First-principles data

Within r2SCAN, CoPdSb₂ (cobalt palladium antimonide) (space group P3̄m1) is found to have a maximum local moment m_max of 0.58 μ_B, a spontaneous magnetization of 0.00 T, a spin polarization ratio at the Fermi energy (absolute value) of 0.00 % and an energy gain of the FM state over the most stable alternative spin configuration of -9 meV per magnetic atom.
Ga₃Fe₂Y₃O₁₂ garnet was studied in r2SCAN+U, where its maximum local moment m_max equals 4.05 μ_B, its spontaneous magnetization equals 0.00 T and its energy gain of the FM state over the most stable alternative spin configuration equals -11 meV per magnetic atom.